{"formula": "ZrTiSr2O6", "sg": "P4/mmm", "xc": "PBE", "mean atomic volume [Å3/atom]": 13.5}
{"formula": "Sn2Li5", "sg": "R-3m", "case": "(0001) surface, 6.6 Å film", "xc": "PET-OMAD-S (machine-learned potential)", "specific surface energy [J/m^2]": 0.67}
{"formula": "In3Se2S", "sg": "Cm", "case": "isolated sheet, 2 layers", "xc": "PBE+D3(BJ)", "cleavage energy E_cl [J/m^2]": 0.30}
{"formula": "ZnMn2Cd3O6", "sg": "Cm", "xc": "PBE", "mean atomic volume [Å3/atom]": 15.0}